Crystal & Symmetry & Case & Theory & Result \\
\hline
theta-Al2O3 & C2/m & F on O's site next to N on O's site, charge +1, spin 1/2, on the O site with 3 Al at a mean 1.83 Å and the O site with 3 Al at a mean 1.79 Å, about C1 symmetry & HSE & net unpaired spin on all aluminum atoms combined 0.01 electrons; net unpaired spin on all fluorine atoms combined 0.00 electrons; net unpaired spin on all nitrogen atoms combined 0.85 electrons; net unpaired spin on all oxygen atoms combined 0.14 electrons \\
w-aluminum nitride & - & B_Al-Ca_Al, charge 0, spin 1/2, about Cs symmetry & DD-PBE0 on HSE06 geometries & net unpaired spin on all aluminum atoms combined 0.01 electrons; net unpaired spin on all boron atoms combined 0.00 electrons; net unpaired spin on all calcium atoms combined 0.00 electrons; net unpaired spin on all nitrogen atoms combined 0.99 electrons \\
3C-silicon carbide & F4̄3m & Al_Si-Al_Si, 3C polytype, charge -1, spin 1/2, about C2v symmetry & DD-PBE0 on HSE06 geometries & net unpaired spin on all aluminum atoms combined 0.06 electrons; net unpaired spin on all carbon atoms combined 0.91 electrons; net unpaired spin on all silicon atoms combined 0.03 electrons \\
cubic diamond (carbon) & - & Al_C-Al_C, charge +1, spin 1/2, about Cs symmetry & PBEsol on HSE06 geometries & net unpaired spin on all aluminum atoms combined 0.05 electrons; net unpaired spin on all carbon atoms combined 0.95 electrons \\